First-principles data

At the r²SCAN level, TiMnCo2 (space group P4/mmm) shows a rigidity modulus of 108 GPa, a tensile modulus of 267 GPa, a ν of 0.24, a calculated density of 7.34 g cm⁻³, a bulk modulus of 169 GPa and a universal anisotropy index A^U of 0.20.

At the r²SCAN level, Ca4Pt7Ge6 (space group Im-3m) shows an absorption cross section per particle volume (C_abs/V) for a small sphere immersed in water, 400 to 700 nm of 20 μm²/μm³ and an absorption cross section per particle volume (C_abs/V) for a small sphere immersed in water, 700 to 1350 nm of 5.3 μm²/μm³.

According to r²SCAN, Ca2PtZn4Ga3 (space group P-4m2) has a Fermi-level DOS including spin-orbit effects of 0.42 per eV per atom.

According to HSE, CsPbMnCl6 (space group P1) has a calculated Eg^dir of 1.99 eV and a bandgap calculated with spin–orbit coupling (SOC) of 1.90 eV.

At the r²SCAN+rVV10 level, Cs3Bi2P3S12 (space group P21/c) shows an average net Bader charge per Cs atom of 0.84 e, an average net Bader charge per Bi atom of 1.42 e, an average net Bader charge per P atom of 1.63 e and an average net Bader charge per S atom of -0.85 e.

At the r²SCAN level, SrCa2Ag4 (space group Immm) shows a plasma energy of 4.30 eV, a r.m.s. Fermi speed of 6.59 ×10⁵ m/s, a product of resistivity and mean free path of 19.0 ×10⁻¹⁶ Ω m², a minimum unscreened plasma frequency of 3.56 eV, a maximum plasma frequency of 4.87 eV and a best-axis ρλ of 15.1 ×10⁻¹⁶ Ω m².

According to r²SCAN+rVV10, K3Na2InBr6 (space group C2/m) has a ΔEf of -1.7 eV per atom.

At the r²SCAN level, Hf4InGeN2 (space group P-6m2) shows a Fermi-level DOS including spin-orbit effects of 0.36 per eV per atom.

According to r²SCAN, BaZnF4 (space group Pnma) has a bulk/shear modulus ratio of 2.18, a longitudinal wave velocity of 4.27 km s⁻¹, a transverse acoustic velocity of 2.28 km s⁻¹, a Debye-averaged speed of sound of 2.54 km s⁻¹, a Debye temperature θD of 309 K and a minimum phonon thermal conductivity of 0.82 W/mK.

At the r²SCAN level, Sc5Mg2RuRh2 (space group P4/mbm) shows an average net Bader charge per Sc atom of 1.37 e, an average net Bader charge per Mg atom of 0.64 e, an average net Bader charge per Ru atom of -2.75 e and an average net Bader charge per Rh atom of -2.70 e.

At the r²SCAN level, Hf4Ru5Sn (space group P4/mmm) shows a Fermi-level DOS including spin-orbit effects of 0.13 per eV per atom.

At the r²SCAN level, MnNi6As (space group P4/mmm) shows a reflectance at 450 nm of 57 %, a reflectance at 550 nm of 66 %, a reflectance at 633 nm of 63 % and a reflectance at 650 nm of 63 %.

According to r²SCAN, SrPt3As (space group P4mm) has an absorption cross section per particle volume (C_abs/V) for a small sphere immersed in water, 400 to 700 nm of 20 μm²/μm³ and an absorption cross section per particle volume (C_abs/V) for a small sphere immersed in water, 700 to 1350 nm of 4.5 μm²/μm³.

At the r²SCAN level, ScPd4Sb (space group C2/m) shows an elastic modulus c11 of 224 GPa, an elastic modulus c12 of 139 GPa, an elastic modulus c13 of 83.8 GPa, an elastic modulus c22 of 191 GPa, an elastic modulus c23 of 123 GPa and an elastic modulus c33 of 231 GPa.

At the r²SCAN level, PdSnS (space group Pca21) shows a m*_DOS (electrons) of 0.46 m₀, an effective DOS Nc (T = 300 K) of 7.9e+18 cm⁻³, an energy separation between the two lowest conduction bands of 0.11 eV, a hole effective mass mp* of 0.53 m₀, a DOS effective mass m*_DOS (holes) of 1.8 m₀ and a valence-band effective DOS at 300 K of 5.8e+19 cm⁻³.

At the r²SCAN level, Na4RuN3 (space group Cc) shows a ΔEf of -0.1 eV per atom.